DFT results

DFT-r2SCAN run on La2Pd3InSi4 in P-4m2, neutral In antisite on the Si site (site 2 of 3), 30-atom cell, μi = μi(pure element) finished: defect formation energy = 0.60 eV
SevenNet-l3i5+D3(BJ) (machine-learned potential) run on Mo2S3Se in R3m, neutral Mo vacancy (site 1 of 4), 36-atom cell, from the pure elements (remark: doubtful) finished: defect formation energy = 4.99 eV
vdW-DF-cx run on Ru6IrAg in P4/mmm, neutral Ag vacancy, 32-atom cell, μi = μi(pure element) (remark: doubtful: it includes the strain energy of another functional's geometry) finished: defect formation energy = 1.69 eV
DFT-PBEsol run on Nb6WPt in I4/mmm, neutral Nb-on-Pt antisite, 32-atom cell, from the pure elements finished: defect formation energy = 0.63 eV